Computed values

Within GFN1-xTB (tight binding), CdPb₄Te₅ (Immm) (remark: without LO-TO splitting) is found to have a highest-frequency Γ mode without LO–TO splitting of 157 cm-1.
Within DFT (r2SCAN), Cr₂CdGeO₆ (R3) (remark: without LO-TO splitting) is found to have a highest-frequency Γ mode without LO–TO splitting of 680 cm-1.